DFT results

According to PBEsol, tetragonal DyFeNiSi2 (space group I-4m2, No. 119) has an E_f of -0.83 eV atom⁻¹.
At the PBE level, a −1% strained surface of H3CO–Si(O)(O)–NH–Si–F dimers shows a strain and steric energy penalty of 0.39 eV per dimer and an IE of 4.13 eV.
At the r2SCAN+rVV10 level, the tetragonal HfAu2 (110) surface (space group I4/mmm, No. 139) shows a WF of 4.57 eV.
According to r2SCAN, cubic ScMg3 (space group I-43m, No. 217) has a mean atomic volume of 23.2 Å^3/atom.
At the r2SCAN level, TbBe2Si2 (space group I4/mmm) shows an E_f of -0.35 eV atom⁻¹.
According to r2SCAN+rVV10, rhombohedral BaPbTe2 (space group R-3m, No. 166) has a theoretical density of 6.44 g/cc, a formation energy ΔEcp relative to the most competing phases of 33 meV/atom and an atomisation energy per atom of 3.85 eV atom⁻¹.
At the r2SCAN level, the orthorhombic HfAs2 (210) surface (space group Pnma, No. 62) shows a γ_surf of 0.97 J/m2.
At the HSE06+D3 level, PtSbP (space group Pbca) shows a calculated direct band gap of 1.03 eV and a theoretical density of 10.43 g/cc.
According to HSE06+D3, monoclinic HgSeSO7 (space group Pc, No. 7) has a calculated E_gap of 3.61 eV.
According to r2SCAN, the monoclinic Pd9P (010) surface (space group Cm, No. 8) has a WF of 4.56 eV.
At the VASP (PBEsol) level, ZnSe, doped with 10^18 cm⁻³ N, grown at 600 °C with anion share 0 shows a log10 of the free hole concentration p in cm⁻³ of 17.76, an acceptor ionization energy EA of 0.0820 eV and a dopant chemical potential relative to saturation of 0.150 eV.
At the VASP (PBE, half hole) level, a surface of H3CO–Si(O)(O)–Si–NH2 dimers at a strain of +1.5% shows an O 1s core-level shift of 0.49 eV and a Si 2p XPS shift of the left-hand atom of 2.62 eV.
At the r2SCAN level, CsLi2(OH)3 (space group P21/m) shows a theoretical density of 3.22 g/cc, a formation energy ΔEcp relative to the most competing phases of -22 meV/atom and an atomisation energy per atom of 3.74 eV atom⁻¹.
According to PBE, Ir2P (space group Fm-3m) has an E_f of -0.40 eV atom⁻¹.
At the r2SCAN+rVV10 level, CsTl3Cl4 (space group Im-3m) shows an E_f of -1.47 eV atom⁻¹.
According to ΔSCF with r2SCAN (spin-purified singlet), hexagonal BN with four C impurities occupying positions (0,0) and (1,2) of the boron sublattice and (1,1) and (1,2) of the nitrogen sublattice has a ZPL of 1.744 eV.